Calculated properties

LAK on r2SCAN geometries gives an O atom (bonded to 3 In and 1 Ga; 4.00 Å from the defect) at interstitial H (charge -1; as H on metal; nearest metals Ga at 1.7 Å, Zn at 1.9 Å, Ga at 2.4 Å, Ga at 2.6 Å and Ga at 3.2 Å) in amorphous InGaZnO4 quenched at 3 K/ps (remark: such values missed their lab check; a learned potential made the glass; usually not the lowest form at this charge) an electric quadrupole coupling constant C_Q of the O-17 nucleus of -2.52 MHz.

LAK on r2SCAN geometries predicts that an O atom (bonded to 2 In and 1 Ga; to 2 In, 1 Ga and 1 Zn without the defect; 2.61 Å from the defect) at an O vacancy (charge 0; the missing O was bonded to 1 In, 1 Ga and 1 Zn; nearest metals Zn at 1.7 Å, In at 1.8 Å, Ga at 2.4 Å, Zn at 2.9 Å and In at 3.2 Å) in amorphous In-Ga-Zn-O (In:Ga:Zn = 2:1:2) (remark: such values missed their lab check; a learned potential made the glass) has an electric quadrupole coupling constant C_Q of the O-17 nucleus of 2.41 MHz.

LAK on r2SCAN geometries predicts that an O atom (bonded to 2 In and 2 Zn; 3.97 Å from the defect) at interstitial H (charge +1; as a hydroxyl; nearest metals Ga at 2.4 Å, Zn at 2.5 Å, Zn at 2.6 Å, Zn at 3.1 Å and Ga at 3.2 Å) in amorphous In-Ga-Zn-O (In:Ga:Zn = 5:1:3) (remark: such values missed their lab check; a learned potential made the glass; includes a lasting rearrangement of the glass) has an electric quadrupole coupling constant C_Q of the O-17 nucleus of 1.69 MHz.

r2SCAN meta-GGA gives an O atom (bonded to 1 In and 2 Ga; 3.70 Å from the defect) at interstitial H (charge +1; as a hydroxyl; nearest metals Zn at 2.3 Å, Zn at 2.3 Å, In at 2.6 Å, Ga at 2.8 Å and In at 3.0 Å) in amorphous In-Ga-Zn-O (In:Ga:Zn = 2:1:1) (remark: such values missed their lab check; a learned potential made the glass) an electric quadrupole coupling constant C_Q of the O-17 nucleus of 5.72 MHz and an electric field gradient asymmetry parameter of 0.11.

HSE06 on r2SCAN geometries predicts that an O atom (bonded to 3 Ga; 3.64 Å from the defect) at interstitial H (charge +1; as a hydroxyl; nearest metals Ga at 2.2 Å, Ga at 2.3 Å, Ga at 2.6 Å, Ga at 2.9 Å and Ga at 2.9 Å) in amorphous Ga2O3 (remark: such values missed their lab check; a learned potential made the glass; includes a lasting rearrangement of the glass) has an electric quadrupole coupling constant C_Q of the O-17 nucleus of 5.42 MHz.

HSE06 on r2SCAN geometries gives an O atom (bonded to 1 In and 3 Ga; 3.56 Å from the defect) at interstitial H (charge -1; as a hydroxyl; nearest metals Ga at 2.4 Å, Ga at 2.7 Å, In at 2.7 Å, Ga at 2.9 Å and Ga at 3.6 Å) in amorphous InGaO_x (In/Ga = 1/5) (remark: such values missed their lab check; a learned potential made the glass; metals trap two of the electrons, and in HSE06 such forms are almost never as stable as charge +1; includes a lasting rearrangement of the glass) an electric quadrupole coupling constant C_Q of the O-17 nucleus of 1.82 MHz.

LAK on r2SCAN geometries predicts that an O atom (bonded to 4 Zn; 3.02 Å from the defect) at an O vacancy (charge 0; the missing O was bonded to 1 In, 1 Ga and 2 Zn; nearest metals Ga at 1.7 Å, Zn at 1.7 Å, Zn at 1.9 Å, In at 2.8 Å and Ga at 3.5 Å) in amorphous In-Ga-Zn oxide (In:Ga:Zn = 1:3:6) (remark: such values missed their lab check; a learned potential made the glass; the sign means little, as η is near 1) has an electric quadrupole coupling constant C_Q of the O-17 nucleus of 1.09 MHz.

LAK on r2SCAN geometries gives an O atom (bonded to 1 In, 1 Ga and 2 Zn; 3.94 Å from the defect) at interstitial H (charge -1; as H on metal; nearest metals Zn at 1.8 Å, In at 1.9 Å, Zn at 2.5 Å, In at 2.7 Å and Ga at 3.3 Å) in amorphous In-Ga-Zn-O (In:Ga:Zn = 3:1:2) (remark: such values missed their lab check; a learned potential made the glass; usually not the lowest form at this charge; includes a lasting rearrangement of the glass; the sign means little, as η is near 1) an electric quadrupole coupling constant C_Q of the O-17 nucleus of 1.89 MHz.

r2SCAN meta-GGA predicts that an O atom (bonded to 3 In; 2.73 Å from the defect) at an O vacancy holding two H (charge +2; as one H on metal and a hydroxyl; the missing O was bonded to 4 In; nearest metals In at 1.9 Å, In at 2.2 Å, In at 2.3 Å, In at 2.5 Å and In at 3.7 Å) in amorphous In2O3 (remark: such values missed their lab check; a learned potential made the glass) has an electric quadrupole coupling constant C_Q of the O-17 nucleus of 4.43 MHz and an electric field gradient asymmetry parameter of 0.24.